First-principles data

According to HSE06-D3(BJ)//r2SCAN+rVV10, the reaction Zr* + 4 F* + 4 HI(g) → Zr vacancy + ZrI4(g) + 4 HF(g) at a top Zr atom (originally bonded to 6 F; already out on the surface, 6.4 Å from its lattice site) on fluorinated (-111) facet of m-ZrO2 carrying 18.0 F per square nanometre (in a rebuilt form of the surface, 1.33 nm² cell) (remark: r2SCAN+rVV10 missed its lab check on which materials etch; the surface has many rebuilt forms, and lower ones may exist; the surface is metastable, as it has a lower form) has an overall reaction energy per atom removed of 3.20 eV.
According to ωB97M-V//r2SCAN+rVV10, the reaction Al* + 3 F* + 2 NH3(g) → Al vacancy + AlF3(NH3)2(g) at a top Al atom (originally bonded to 5 F) on AlF3 in the amorphous phase (1.39 nm² cell) (remark: not checked against measurements; one site of one small amorphous model) has an overall reaction energy per atom removed of 1.48 eV.